Calculated properties

SnO2 [P3121] by r2SCAN → calculated smallest direct gap 2.431 eV; vs experiment: SnO2 (rutile, P42/mnm): band gap = 3.5 eV
TaMoCN [P3m1] by optB86b-vdW → density of states at the Fermi level 0.249 states/eV per atom, mean Fermi velocity 3.494 10⁵ m/s
MoSTe [R3m] by optB88-vdW → volume 22.3 Å³/atom
Mg2AgZn [Fm-3m] by PBE → volume 18.3 Å³/atom